First-principles data

B2GP-PLYP-D3(BJ)//ωB97X-D3(BJ) run on ReH₂ → ReH + H (gas phase) (remark: not checked against measurements; a ground state's spin is unsure) finished: bond dissociation energy (BDE) at 0 K = 2.46 eV
PBE0-D3(BJ)//ωB97X-D3(BJ) run on removal of OH from gaseous MgCl(OH) to leave MgCl (remark: not checked against measurements) finished: bond dissociation energy (BDE) at 0 K = 4.37 eV
ωB97M-V//ωB97X-D3(BJ) run on the gas-phase dissociation BF(OH) → BF + OH (remark: not checked against measurements) finished: bond dissociation energy (BDE) at 0 K = 3.91 eV
PBE0-D3(BJ)//ωB97X-D3(BJ) run on removal of CHF₂ from gaseous CF₃CHFCHF₂ to leave CF₃CHF, parent molecule: 1,1,1,2,3,3-hexafluoropropane (remark: not checked against measurements) finished: bond dissociation energy (BDE) at 0 K = 3.68 eV
B2GP-PLYP-D3(BJ)//ωB97X-D3(BJ) run on gas-phase dissociation Rh(acac)(C2H4)2 → Rh(acac)(C2H4) + C2H4, acac: acetylacetonato (remark: not checked against measurements) finished: bond dissociation energy (BDE) at 0 K = 1.97 eV
CCSD(T)//ωB97X-D3(BJ) run on gas-phase dissociation PH2(OEt) → PH2 + OEt (remark: not checked against measurements; a structure keeps a stray imaginary mode) finished: bond dissociation energy (BDE) at 0 K = 3.39 eV
r²SCAN-D4//ωB97X-D3(BJ) run on gas-phase dissociation BaMe → Ba + CH3 (remark: not checked against measurements) finished: bond dissociation energy (BDE) at 0 K = 2.04 eV
PBE0-D3(BJ)//ωB97X-D3(BJ) run on SiOF(OH) → SiO(OH) + F (gas phase) (remark: not checked against measurements) finished: bond dissociation energy (BDE) at 0 K = 6.09 eV
ωB97M-V//ωB97X-D3(BJ) run on removal of PH₃ from gaseous InH₃(PH₃) to leave InH₃ (remark: not checked against measurements) finished: bond dissociation energy (BDE) at 0 K = 0.36 eV
PBE0-D3(BJ)//ωB97X-D3(BJ) run on removal of NH₂ from gaseous BCl(NH₂) to leave BCl (remark: not checked against measurements) finished: bond dissociation energy (BDE) at 0 K = 4.32 eV
B2GP-PLYP-D3(BJ)//ωB97X-D3(BJ) run on gas-phase dissociation Ru(cod)(CO)3 → Ru(cod)(CO)2 + CO, cod: 1,5-cyclooctadiene (remark: not checked against measurements) finished: bond dissociation energy (BDE) at 0 K = 1.48 eV
r²SCAN-D4//ωB97X-D3(BJ) run on the gas-phase dissociation MeNHNH2 → NH2NHCH2 + H, parent molecule: methylhydrazine (remark: not checked against measurements) finished: bond dissociation energy (BDE) at 0 K = 3.71 eV
ωB97M-V//ωB97X-D3(BJ) run on CH₂FI → CH₂I + F (gas phase) (remark: not checked against measurements) finished: bond dissociation energy (BDE) at 0 K = 4.63 eV
r²SCAN-D4//ωB97X-D3(BJ) run on unimolecular gas-phase decomposition of Mg(NH₂) to Mg + NH₂ (remark: not checked against measurements) finished: bond dissociation energy (BDE) at 0 K = 2.05 eV
PBE0-D3(BJ)//ωB97X-D3(BJ) run on the gas-phase dissociation SnOI → SnI + O (remark: not checked against measurements) finished: bond dissociation energy (BDE) at 0 K = 3.32 eV
r²SCAN-D4//ωB97X-D3(BJ) run on removal of PH₃ from gaseous SbCl₃(PH₃) to leave SbCl₃ (remark: not checked against measurements) finished: bond dissociation energy (BDE) at 0 K = 0.16 eV
PBE0-D3(BJ)//ωB97X-D3(BJ) run on gas-phase dissociation Zr(OMe)4(NH3) → Zr(OMe)3(NH3) + OCH3 (remark: not checked against measurements) finished: bond dissociation energy (BDE) at 0 K = 4.60 eV
r²SCAN-D4//ωB97X-D3(BJ) run on InCl₂I → InCl₂ + I (gas phase) (remark: not checked against measurements) finished: bond dissociation energy (BDE) at 0 K = 2.56 eV
r²SCAN-D4//ωB97X-D3(BJ) run on the gas-phase dissociation EtOH → CH3CHOH + H, parent molecule: ethanol (remark: not checked against measurements) finished: bond dissociation energy (BDE) at 0 K = 3.76 eV
CCSD(T)//ωB97X-D3(BJ) run on gas-phase dissociation Al(OiPr) → Al + OiPr (remark: not checked against measurements) finished: bond dissociation energy (BDE) at 0 K = 5.16 eV
r²SCAN-D4//ωB97X-D3(BJ) run on gas-phase dissociation MoCpMe(CO)3 → MoCpMe(CO)2 + CO (remark: not checked against measurements) finished: bond dissociation energy (BDE) at 0 K = 1.81 eV
B2GP-PLYP-D3(BJ)//ωB97X-D3(BJ) run on gas-phase dissociation ZrCpCl2 → ZrCl2 + Cp (remark: not checked against measurements) finished: bond dissociation energy (BDE) at 0 K = 4.93 eV
r²SCAN-D4//ωB97X-D3(BJ) run on gas-phase dissociation MoCp2Cl → MoCpCl + Cp (remark: not checked against measurements) finished: bond dissociation energy (BDE) at 0 K = 3.42 eV
B2GP-PLYP-D3(BJ)//ωB97X-D3(BJ) run on gas-phase dissociation Mo(MeCp)(CO)(NO) → Mo(CO)(NO) + MeCp (remark: not checked against measurements; the double hybrid and the other functionals disagree; a ground state's spin is unsure; spin-contaminated) finished: bond dissociation energy (BDE) at 0 K = 5.65 eV